Computed values

At the ωB97M-V//ωB97X-D3(BJ) level, the gas-phase ion-pair formation e⁻ + Si(NEtMe)(OMe)2 → Si(NEtMe)(OMe)⁺ + OCH3⁻ + e⁻ (remark: not checked against measurements) shows a thermodynamic energy threshold E_thr at 0 K of 9.09 eV.